r2SCAN+rVV10 run on amorphous SiO₂ with 4.1 OH/nm², reaction Mo(CO)6 → Mo(CO)5* + CO at a full inhibitor layer of butyl(dimethylamino)dimethylsilane (bound by SiMe2(nBu)(NMe2) + H* → SiC6H15* + C2H7N; 2.1 per nm²), A = 1.45 nm² per cell (remark: not checked against measurements; one patch of a glass that a learned potential made; the slab has a lower form) finished: apparent barrier (transition state vs. separated reactants) = 1.22 eV, activation energy from the adsorbed state = 1.68 eV, increase in TS energy caused by the inhibitor, relative to the uninhibited surface, each at its best site = 0.84 eV, reaction energy to the adsorbed products, relative to the separated reactants = 0.89 eV, E(separated products) − E(separated reactants) = 0.90 eV
rev-vdW-DF2//r2SCAN+rVV10 run on amorphous Al₂O₃ with 7.2 OH/nm², reaction O-H* + MoF6 → O-MoF5* + HF at a full inhibitor layer of ethanol (bound by EtOH + OH* → C2H5O* + H2O; 5.4 per nm²), A = 1.11 nm² per cell (remark: not checked against measurements; from a constrained structure, not a true saddle; one patch of a glass that a learned potential made; the slab has a lower form) finished: apparent barrier (transition state vs. separated reactants) = 0.26 eV, activation energy from the adsorbed state = 0.58 eV, increase in TS energy caused by the inhibitor, relative to the uninhibited surface, each at its best site = 1.10 eV
rev-vdW-DF2//r2SCAN+rVV10 run on bare W(110), reaction HfI4 → HfI3* + I* at a full inhibitor layer of 3-hexyne (bound by hexyne → C6H9* + ½ H2; 3.4 per nm²), less one molecule per cell,, 1.48 nm² cell (remark: not checked against measurements; an unconfirmed saddle) finished: apparent barrier (transition state vs. separated reactants) = -1.98 eV, increase in TS energy caused by the inhibitor, relative to the uninhibited surface, each at its best site = 2.72 eV
rev-vdW-DF2//r2SCAN+rVV10 run on bare molybdenum(110), reaction Mo(PhEt)2 → Mo(PhEt)* + PhEt* (Mo(PhEt)2 = bis(ethylbenzene)molybdenum) at a full inhibitor layer of acetylacetone (enol) (bound by Hacac → C5H7O2* + ½ H2; 3.3 per nm²), less one molecule per cell,, A = 1.54 nm² per cell (remark: not checked against measurements; from a constrained structure, not a true saddle; the top may be a constrained point on the way into the layer) finished: apparent barrier (transition state vs. separated reactants) = 2.49 eV, increase in TS energy caused by the inhibitor, relative to the uninhibited surface, each at its best site = 5.39 eV
rev-vdW-DF2//r2SCAN+rVV10 run on bare TiN(100), reaction [C4H9S]* + W(CO)6 → [C4H9S]W(CO)5* + CO at a full inhibitor layer of butanethiol (bound by BuSH → C4H9S* + ½ H2; 5.6 per nm²), 1.78 nm² cell (remark: not checked against measurements; from a constrained structure, not a true saddle; the reference layer relaxed to a lower form) finished: apparent barrier (transition state vs. separated reactants) = 5.18 eV
r2SCAN+rVV10 run on bare copper(111), reaction Hf(OiPr)4 → C12H27HfO4* + H* (by C-H scission; Hf(OiPr)4 = tetraisopropoxohafnium) at a full inhibitor layer of acetylacetone (enol) (bound by Hacac → C5H7O2* + ½ H2; 2.7 per nm²), A = 1.48 nm² per cell (remark: not checked against measurements; an unconfirmed saddle; the inhibitors move aside, over an unknown barrier) finished: apparent barrier (transition state vs. separated reactants) = 0.05 eV, activation energy from the adsorbed state = 1.04 eV, increase in TS energy caused by the inhibitor, relative to the uninhibited surface, each at its best site = 1.07 eV
ωB97M-V//r2SCAN+rVV10 run on amorphous HfO2 with 6.7 OH per nm², reaction Ru(tmm)(CO)3 → Ru(tmm)(CO)2* + CO (Ru(tmm)(CO)3 = tricarbonyl(trimethylenemethane)ruthenium) at a full inhibitor layer of butylphosphonic acid (bound by BuPO3H2 + OH* → PC4H10O3* + H2O; 3.3 per nm²), 1.19 nm² cell (remark: not checked against measurements; a higher saddle may lie on the way; an unconfirmed saddle; one patch of a glass that a learned potential made) finished: apparent barrier (transition state vs. separated reactants) = 2.41 eV, activation energy from the adsorbed state = 3.05 eV, increase in TS energy caused by the inhibitor, relative to the uninhibited surface, each at its best site = 1.70 eV
optB88-vdW//r2SCAN+rVV10 run on amorphous Si₃N₄ with surface densities of 4.3 NH₂ and 4.3 NH per nm², reaction [C5H8O2]H* + RuO4 → [C5H8O2]ORuO2(OH)* at a full inhibitor layer of pivalic acid (bound by tBuCOOH + NH2* → C5H9O2* + NH3; 3.4 per nm²), less one molecule per cell,, A = 1.16 nm² per cell (remark: not checked against measurements; an unconfirmed saddle; its edge-sharing tetrahedra may be unusually reactive; one patch of a glass that a learned potential made; the slab has a lower form) finished: apparent barrier (transition state vs. separated reactants) = 0.47 eV, activation energy from the adsorbed state = 1.30 eV
HSE06-D3(BJ)//r2SCAN+rVV10 run on hydroxylated m-ZrO₂(1̄11) surface (4.5 bridging OH/nm²), reaction O-H* + Hf(NMe2)4 → O-Hf(NMe2)3* + HNMe2 (Hf(NMe2)4 = tetrakis(dimethylamido)hafnium) at a full inhibitor layer of butanethiol (bound by BuSH + OH* → C4H9S* + H2O; 3.0 per nm²), less one molecule per cell,, A = 1.33 nm² per cell (remark: not checked against measurements; an unconfirmed saddle) finished: apparent barrier (transition state vs. separated reactants) = -0.93 eV, activation energy from the adsorbed state = 0.70 eV, increase in TS energy caused by the inhibitor, relative to the uninhibited surface, each at its best site = 1.78 eV
rev-vdW-DF2//r2SCAN+rVV10 run on clean C54-TiSi₂(001), reaction MoO2(acac)2 → MoO(acac)2* + O* (with further changes of bonds; MoO2(acac)2 = bis(acetylacetonato)dioxomolybdenum), A = 1.57 nm² per cell (remark: r2SCAN+rVV10 missed its lab check on barriers; a higher saddle may lie on the way; its electronic state is in doubt; other bonds change too; the slab has a lower form) finished: apparent barrier (transition state vs. separated reactants) = -5.21 eV, largest barrier from any local minimum along the path = 0.06 eV
r2SCAN+rVV10 run on borophosphosilicate glass with three B and two P to 14 Si (modelled as Si28B6P4O75), reaction Si-O + NH3 → Si-NH2 + H-O of one molecule with one Si-O bond, at one 1.65 Å bond picked for a low product, with the attacked Si bonded to 4 O, and the leaving O to 1 P and 1 Si at an angle of 137° to the bond (remark: barely checked against measurements; the glass is a bond-switching model; probably about 0.2 eV too low, to judge by coupled cluster on molecules) finished: reaction barrier measured from the free molecule and the empty glass = 0.61 eV, barrier height from the molecule's lowest-energy configuration adjacent to the bond = 0.92 eV
r2SCAN+rVV10 run on bare Ru(0001), reaction [C4H9N]H* + HfCp(NMe2)3 → [C4H9N]Hf(C5H5)(NMe2)2* + HNMe2 (HfCp(NMe2)3 = (cyclopentadienyl)tris(dimethylamido)hafnium) at a full inhibitor layer of butylamine (bound by BuNH2 → C4H10N* + ½ H2; 2.5 per nm²), 1.57 nm² cell (remark: not checked against measurements; an unconfirmed saddle) finished: apparent barrier (transition state vs. separated reactants) = 0.47 eV, activation energy from the adsorbed state = 1.35 eV
rev-vdW-DF2//r2SCAN+rVV10 run on 2×1 reconstruction of the clean Si(001) surface, reaction PH3(g) → PH2* + H* (dissociative adsorption; PH2 goes to the Si atom and H to the P atom) at the two atoms of one dimer (bare Si and bare P), A = 2.36 nm² per surface cell (remark: r2SCAN+rVV10 missed its lab check on barriers; a lower path may exist) finished: apparent activation energy (TS relative to the separated reactants) = -0.09 eV, reverse activation energy = 1.32 eV
r2SCAN+rVV10 run on Cu2O(100) with 5.6 bridging OH per nm² (a model of copper's native oxide), reaction [C6H6N]* + MoCl5 → Cl* + [C6H6N]MoCl4 at a full inhibitor layer of aniline (bound by aniline + OH* → C6H6N* + H2O; 4.2 per nm²), less one molecule per cell,, 1.43 nm² cell (remark: not checked against measurements; a structure isn't fully relaxed; from a constrained structure, not a true saddle) finished: apparent barrier (transition state vs. separated reactants) = -0.32 eV
RPBE//r2SCAN+rVV10 run on clean Si(111)-2×2 with adatoms, reaction NH3(g) → NH2* + H* (dissociative adsorption; NH2 goes to the Si adatom and H to the Si rest atom) at an adatom and the nearest rest atom (bare Si and bare Si), in-plane supercell area of 1.54 nm² (remark: r2SCAN+rVV10 missed its lab check on barriers; a spin crossing wasn't calculated) finished: ΔE‡ relative to separated reactants = 0.16 eV, reverse activation energy = 1.76 eV
r2SCAN+rVV10 run on amorphous MoO₃ with 4.1 OH/nm² (model of the native oxide on Mo), reaction MoCl5 → MoCl4* + Cl* at a full inhibitor layer of butanethiol (bound by BuSH + OH* → C4H9S* + H2O; 4.1 per nm²), less one molecule per cell,, A = 1.46 nm² per cell (remark: not checked against measurements; a structure isn't fully relaxed; from a constrained structure, not a true saddle; may be too low, as electrons probably enter the slab's coarsely sampled conduction band; one patch of a glass that a learned potential made) finished: apparent barrier (transition state vs. separated reactants) = -0.06 eV, activation energy from the adsorbed state = 0.82 eV, increase in TS energy caused by the inhibitor, relative to the uninhibited surface, each at its best site = 0.72 eV